DFT results

According to r²SCAN+rVV10, butanal adsorbed on bare θ-TaN(0001), ending in Ta (not dissociated, surface concentration 1.12E14 cm-2) (remark: the surface is metastable, as it has a lower form) has a closest bonding distance of adsorbate C to surface Ta of 2.28 Å, a closest bonding distance of adsorbate O to surface Ta of 2.11 Å, a closest bonding distance of adsorbate H to surface Ta of 2.01 Å, a maximum adsorption-induced C–O bond length change of 0.242 Å, a maximum adsorption-induced C–H bond length change of 0.045 Å and a largest Δr(C–C) upon adsorption of 0.012 Å.